[r2SCAN] FePt2Au (R-3m), (11-20) surface, 5.5 Å film: mean distance to the closest neighbouring atom = 2.572 Å, separation of the film's two opposite outermost atomic planes = 4.198 Å, smallest interatomic separation = 2.488 Å
[PBEsol] InGaBSb3 (Imm2), (100) surface, 4.1 Å film: EA = 4.01 eV
[r2SCAN+D4] InAu₅ (P2/m), neutral indium antisite on the gold site (site 2 of 3), 36-site supercell: density of states within about 0.4 eV of the Fermi energy = 0.278 states/eV per atom
[PBEsol] In₂PdPt₂Zr₃Mg(010) surface (Amm2), 19.6 Å thick layer: density of states within about 0.2 eV of the Fermi energy = 0.721 states/eV per atom
[SOGGA] PtNb2S4Se2 (C2/m): calculated bandgap energy = 0.00 eV
[HSE06+D3(BJ)] Nb₅Se₂ (I4/mmm), tantalum on the niobium site (8-fold site), substituted fraction x = 1/25: density of states within about 0.4 eV of the Fermi energy = 0.543 states/eV per atom
[r2SCAN] Bi4MoWO12 (C2): mean interatomic distance between tungsten and its 4 nearest neighbouring atoms = 1.836 Å, mean interatomic distance between molybdenum and its 4 nearest neighbouring atoms = 1.818 Å
[HSEsol] Ga₂PtIrBa (P4/nmm), neutral platinum antisite on the iridium site, 30-site supercell: density of states within about 0.4 eV of the Fermi energy = 0.358 states/eV per atom
[AM05] Au₂AgI₄ (C2): density of states within about 0.4 eV of the Fermi energy = 0.680 states/eV per atom
[MS0] anti-Th3P4-type Yb₄As₃, neutral nitrogen at an interstitial site, 28-site supercell: density of states within about 0.4 eV of the Fermi energy = 0.406 states/eV per atom
[PBEsol] Hg₆CdSeTe₆ (Imm2): B0 = 43 GPa
[HSE06] Ni₄Zr₃Si₂(101̄0) surface (P6̄2m), 21.8 Å thick layer: calculated bandgap energy = 0.00 eV
[PBEsol] GeSi6C (R3m), (11-20) surface, 7.4 Å film: surface formation energy = 1.28 J/m^2
[HSE06] Sr₂SnO₄ (strontium orthostannate) (P4₂/ncm), arsenic on the tin site, substituted fraction x = 1/4 (remark: doubtful): cell spin magnetic moment = 0.500 μ_B, largest single-site spin moment (m_max) = 0.125 μ_B
[HSE06] InZnBa(010) surface (C2/m), 7.5 Å thick layer: vacuum work function = 2.93 eV
[MACE-MPA-0 (machine-learned potential)] CeAl2Ge2 (P-3m1), (11-20) surface, 8.5 Å film: surface formation energy = 0.85 J/m^2
[HSEsol] NbFeLaBaO₆ (I4̄), nitrogen on the oxygen site (6-fold site), substituted fraction x = 1/24: cell spin magnetic moment = 17 μ_B, largest single-site spin moment (m_max) = 4.111 μ_B
[HISS+SOC] SrMg2O3 (Immm), (010) surface, 4.1 Å film: calculated direct gap Eg,dir = 5.084 eV
[r2SCAN] Zn₂HfY (P4/mmm), cadmium on the zinc site, substituted fraction x = 1/16: substitutional energy = 0.41 eV
[r2SCAN+SOC] GaIn₂PSb₂(100) surface (I4̄m2), 10.9 Å thick layer: EA = 4.00 eV
[r2SCAN] Ni₂Ce₂Mg(100) surface (P4/mbm), 3.7 Å thick layer: vacuum work function = 2.34 eV
[r2SCAN] BaLi₂SiSTe₃ (Cm): calculated bandgap energy = 1.41 eV
[N12] GaTi₅Sb₂ (I4/mcm): density of states within about 0.4 eV of the Fermi energy = 0.998 states/eV per atom
[r2SCAN+SOC] Al₄Ir₂Ru₅CoTi₄ (Imm2), middle impurity pair: density of states within about 0.4 eV of the Fermi energy = 0.237 states/eV per atom